Ni2Al3 in P-3m1, Ni randomly substituted for Al, Al-site fraction 10%, overall site fraction 6.0/100 by PBEsol => shortest distance from Ni to the nearest Ni 2.33 Å, shortest distance from Ni to the nearest Al 2.31 Å, shortest distance from Al to the nearest Al 2.66 Å
NiSi in Pnma, random distribution of nickel vacancies, Ni-site fraction 24%, overall site fraction 12.0/100 by PBEsol (remark: a cell changed shape, which a film might not allow) => shortest distance from Ni to the nearest Ni 2.48 Å, shortest distance from Ni to the nearest Si 2.18 Å, shortest distance from Si to the nearest Si 2.39 Å